## Sr3BeN2O (P4/mmm), on the lattice of Ca3BeN2O
HSE06 results
calculated minimum direct band gap: 2.272 eV